Calculated properties

1. interstitial N at the Σ3 (112)[1-10] symmetric tilt grain boundary in CsCl-type IrAl, one solute atom per 0.88 nm²: RPBE (remark: not checked against measurements) segregation energy from an interstitial site in bulk IrAl (negative if bound) (most stable site) -1.82 eV